{"formula": "Cr5Si3", "sg": "I4/mcm, #140", "case": "double counting: fixed, kelvin: 600", "experiment": "Cr5Si3 (I4/mcm): band gap = 0 eV (metallic, no gap)", "xc": "r2SCAN+DMFT at 600 K with a fixed double counting, paramagnetic", "paramagnet's gap by DMFT [eV]": 0.0}
{"formula": "Ag2BiNi2V2O8(AsO4)", "sg": "I4_1/acd, #142", "case": "double counting: following, kelvin: 600", "xc": "PBEsol+DMFT at 600 K, paramagnetic", "paramagnet's gap by DMFT [eV]": 1.8, "paramagnet's largest lasting local moment along one axis by DMFT [μB]": 1.85, "largest instantaneous local moment along one axis by DMFT [μB]": 1.90}
{"formula": "Sr3Mn2O7", "sg": "I4/mmm", "case": "double counting: following, kelvin: 600", "xc": "r2SCAN+DMFT at 600 K, paramagnetic", "paramagnet's gap by DMFT [eV]": 1.9, "paramagnet's largest lasting local moment along one axis by DMFT [μB]": 2.89, "largest instantaneous local moment along one axis by DMFT [μB]": 3.09}
{"formula": "VW6O12", "sg": "R3", "case": "double counting: following, kelvin: 600", "xc": "r2SCAN+DMFT at 600 K, paramagnetic", "paramagnet's gap by DMFT [eV]": 1.9, "paramagnet's largest lasting local moment along one axis by DMFT [μB]": 2.86, "largest instantaneous local moment along one axis by DMFT [μB]": 2.97}
{"formula": "Sr4TiTa3O12", "sg": "P4/mmm, #123", "case": "double counting: following, kelvin: 600", "xc": "r2SCAN+DMFT at 600 K, paramagnetic", "paramagnet's gap by DMFT [eV]": 0.0, "mass enhancement by DMFT": 1.14}